First-principles data

According to r2SCAN, HfTaGa (Fmmm) has an optical absorption per unit volume of a small spherical particle in water between 400 and 700 nm of 14 μm²/μm³ and an optical absorption per unit volume of a small spherical particle in water between 700 and 1350 nm of 4.9 μm²/μm³.
At the r2SCAN level, Cs2HgPdF6 (I4/mmm) shows an average Cs Bader charge of 0.93 e, an average Hg Bader charge of 1.28 e, an average Pd Bader charge of 1.13 e and an average F Bader charge of -0.71 e.
According to r2SCAN+rVV10 shifted to the HSE06 gap, Cs2HgBr3Cl (Immm) has a static index of refraction (electronic only) of 1.88, an electronic dielectric constant of 3.53, a real part of the complex refractive index at 589 nm of 1.97, a birefringence Δn at long wavelengths of 0.064, a birefringence Δn at 589 nm of 0.088 and a direct-transition absorption onset at α = 1 × 10⁴ cm⁻¹ of 3.14 eV.
According to r2SCAN, Ta4NiSi (I422) has a resistivity × MFP, worst axis of 39.5 ×10⁻¹⁶ Ω m².
At the r2SCAN+rVV10 level, CsTiSe2 (C2/c) shows a net magnetic moment μ of 0.0 Bohr magnetons per atom.
At the r2SCAN level, Mo5Cr (Cmmm) shows an optical absorption per unit volume of a small spherical particle in water between 400 and 700 nm of 8.9 μm²/μm³ and an optical absorption per unit volume of a small spherical particle in water between 700 and 1350 nm of 3.6 μm²/μm³.
At the r2SCAN level, MoCr10C3 (Fm-3m) shows an average Mo Bader charge of 0.03 e, an average Cr Bader charge of 0.53 e and an average C Bader charge of -1.76 e.
According to r2SCAN, TbZn2PN4 (I-42m) has an atomic volume of 11 A^3/atom.